Calculated properties

Formula; Space group; Theory; Excess energy of the non-polar reference phase over the polar crystal [meV per atom]
MnSb₄O₁₂; P1, #1; r2SCAN+U; 259
Ag₂GeTe₂S; Cmc2₁, #36; r2SCAN+rVV10; 51.9
wurtzite-stannite Cu2ZnGeS4; Pmn21; r2SCAN meta-GGA; 227
MgHgSe₂; Pmn2₁, #31; r2SCAN+rVV10; 96.7